As3P2SbSc3Y3 (Cm) | HSE06 | calculated band gap 0.00 eV